DFT results

Calculations on a (010) film of Ga2Se3 (about 12 Å thick) with WC yield an E_vac − E_CBM of 3.9 eV. Calculations on an oxygen-on-fluorine substitution (OF) in cubic PbF2 (substituted fraction x = 1/16) with RPBE yield a M_tot per cell of 1 Bohr magnetons and a highest spin moment of any atom of 0.386 Bohr magnetons. Calculations on Al2In4P2As3Sb (P1) with PBEsol+D3 yield a volume of 26 Å^3/atom. Calculations on beta-SiC(110) surface (H-passivated thin film, t = 6.2 Å) with GGA-PBE yield a computed energy band gap of 2.7 eV. Measurements on bulk SiC (3C, F-43m) find a band gap of 2.39 eV. Calculations on Ni2B(101) surface (I4/mcm, No. 140) (8.0 Å slab) with GGA-PBEsol yield a work function φ of 5.0 eV. Calculations on a neutral La vacancy in hexagonal La2O3 (P-3m1) (under +1% of biaxial strain in the (0001) plane, 30-atom cell) with GGA-PBE yield a highest spin moment of any atom of 0.262 Bohr magnetons. With PBEsol+D3(BJ), we obtain for ordered Ba0.5Ca0.5(110) surface (Pm-3m, No. 221) (19.6 Å slab) a near-Fermi-level density of states (DOS, window half-width ≈ 0.2 eV) of 1.662 states/eV per atom. Calculations on the (001) surface of Ni3Ga4 (C2/m) (4.6 Å film) with r2SCAN+rVV10 yield a near-Fermi-level density of states (DOS, window half-width ≈ 0.2 eV) of 0.545 states/eV per atom.